Calculated properties

trigonal In1 Si1 Te3 [P$\bar{3}$1m, no. 162], ultrathin sheet, 3-layer stack | r²SCAN+D4 | theoretical minimum vertical band gap: 0.914 eV
tetragonal Ga1 Sc1 Y1 [P4/nmm, no. 129] | DFT-r2SCAN | enthalpy of formation: -0.6 eV per atom
rhombohedral Al1 Ca1 Ga1 Ir1 [R3m, no. 160] | MACE-MPA-0 (machine-learned potential) | elastic modulus C$_{44}$: 25.10 GPa | Poisson's ratio (Hill): 0.280 | longitudinal wave speed c$_{L}$ in a polycrystal: 4.163 km s⁻¹ | polycrystalline shear wave velocity: 2.303 km s⁻¹ | Debye characteristic temperature from elastic data: 276.8 K
hexagonal Ru1 Se1 Te1 Zr6 [P$\bar{6}$, no. 174] | DFT-PBEsol | enthalpy of formation: -0.7 eV per atom
rhombohedral Pb4 S5 Sn1 [R$\bar{3}$m, no. 166] | DFT-r2SCAN (remark: doubtful: it includes the strain energy of another functional's geometry) | enthalpy of formation: -0.6 eV per atom
Cd2Si2PAs3 [C2], S substituting for P, 1 in 4 | r²SCAN+rVV10 | substitution energy E$_{sub}$: 0.5 eV
orthorhombic Fe1 O8 Ru1 Sr4 [Cmmm, no. 65] | OFR2 | DOS near E$_{F}$ (about ±0.4 eV): 0.209 states/eV per atom | spin polarization near the Fermi level: -6.24 % | largest atomic spin magnetic moment: 3.665 Bohr magnetons
trigonal Ca1 F6 Na1 Y1 [P3, no. 143], neutral missing F atom (VF) (next to 1 Ca, 8 F, 1 Na and 2 Y), 27-atom supercell | DFT-PBEsol | net spin magnetisation per cell: 1 Bohr magnetons | largest atomic spin magnetic moment: 0.058 Bohr magnetons